First-principles data

At the r2SCAN+rVV10 level, Fm-3m Au(111) on Fm-3m SrTe(100) (remark: this method failed a lab check: work of separation) shows a W$_{sep}$ of 0.961 J m⁻².
At the r2SCAN+rVV10 level, a L12 HfIr$_{3}$(100)/hexagonal NiSb(10$\bar{1}$0) stack shows a W$_{sep}$ of 2.87 J m⁻², a minimum distance across the interface d$_{min}$ of 2.46 Å and a work function of HfIr$_{3}$ minus that of NiSb of 0.192 eV.
At the r2SCAN+rVV10 level, a cubic KMnF$_{3}$(100)/cubic BaSnO$_{3}$(100) stack shows a W$_{sep}$ of 1.78 J m⁻², a minimum distance across the interface d$_{min}$ of 2.00 Å and an interfacial dipole of 1.45 eV.
At the r2SCAN+rVV10 level, a bcc Cr(110)/hexagonal Zn(10$\bar{1}$0) stack, lattice match 2 shows a W$_{sep}$ of 3.14 J m⁻², a minimum distance across the interface d$_{min}$ of 2.53 Å and a work function of Cr minus that of Zn of 0.402 eV.